| Compound | Space group | System | Functional | Result |
|---|---|---|---|---|
| Si2Ti2Zr | P4/mbm, no. 127 | - | DFT (PBEsol) | frequency of the lowest Γ-point optical mode (negative values denote imaginary frequencies) 119.5 cm-1; ab-plane electron-phonon resistivity at room temperature 29.82 μΩ-cm; ρc (phonon-limited, 300 K) 15.54 μΩ-cm; electron-phonon coupling strength λ 0.306; 300 K electron mean free path 5.620 nm |
| CsKBrI | R3m | +1% uniaxial strain along [0001] | r2SCAN meta-GGA | a 5.036 Å; c-axis length 25.50 Å; density 3.370 g/cm^3; avg. NN distance rNN 3.501 Å; shortest Br–neighbor distance in the first coordination shell 3.405 Å; distance from bromine to the furthest atom in its first coordination sphere 3.644 Å |
| Cd2Hg2MgSe5 | I-4m2, no. 119 | -3.6% uniaxial strain along [110] | MACE-MPA-0 (machine-learned potential) | frequency of the lowest Γ-point optical mode (negative values denote imaginary frequencies) 14.69 cm-1 |
| MgSSe7Zn7 | P3m1, no. 156 | - | HLE17 | calculated bandgap 2.38 eV |
| Mg2KInS4 | I-42m | - | MACE-MPA-0 (machine-learned potential) | Hill-averaged shear modulus GH 11.42 GPa; Young's modulus E in the Hill approximation 30.81 GPa; elastic tensor component C11 78.06 GPa; elastic tensor component C12 38.09 GPa; elastic tensor component C13 32.96 GPa; elastic tensor component C33 26.48 GPa |
| GeLaNiSn2 | I4mm, no. 107 | - | WC | V/N 21.7 Å^3/atom |
| Y2AlN3 | Immm | - | PET-OMat-S+D3(BJ) (machine-learned potential) | highest phonon frequency at q = 0 for the cell used in the calculation 626.8 cm-1 |
| PdSe4Sn | C2/m, no. 12 | - | DFT-LDA | formation energy from the elements -0.34 eV per atom |
| GeSi7 | P-43m, no. 215 | - | HSE06 hybrid DFT | calculated bandgap 0.99 eV |
| Sn3SeS5 | P3m1 | - | r2SCAN+D3(BJ) | calculated Eg^dir 1.651 eV |
| MgPd3Ni2 | P-3m1 | - | r2SCAN meta-GGA | frequency of the lowest Γ-point optical mode (negative values denote imaginary frequencies) 86.42 cm-1 |
| PtSe2I6 | P-1 | - | rev-vdW-DF2 | Hill-averaged shear modulus GH 6.76 GPa; Young's modulus E in the Hill approximation 17.44 GPa; Voigt-Reuss-Hill Poisson ratio ν_VRH 0.290 |